First-principles data

crystal, case, method, remark, lower limit of log10 of the uptake rate on Mo(110) over that on Si3N4 (150 °C), lower limit of log10 of the uptake rate on Mo(110) over that on Si3N4 (250 °C), lower limit of log10 of the uptake rate on Mo(110) over that on Si3N4 (350 °C), upper limit of log10 of the uptake rate on Mo(110) over that on Si3N4 (150 °C), upper limit of log10 of the uptake rate on Mo(110) over that on Si3N4 (250 °C), upper limit of log10 of the uptake rate on Mo(110) over that on Si3N4 (350 °C)
bare Mo(110) versus amorphous Si3N4 with 4.3 NH2 and 4.3 NH per nm², "initial uptake of Mo(C6H6)2 after the inhibitor (dimethylamino)trimethylsilane (100 Pa; a full layer wherever it stays), precursor at 10 Pa", transition-state theory on r2SCAN+rVV10 (no better than guessing on published processes), "this method missed its lab check on sticking probabilities; first steps on ideal surfaces, not a film's selectivity; one patch of a glass that a learned potential made; the limits are for a further step that takes 1 s or no time; the slab has a lower form; this approach missed its lab check on selectivity; uptake on Mo(110) is rough; uptake on Si3N4 may be too low", 10.2, 8.3, 7.0, 13.9, 11.1, 9.3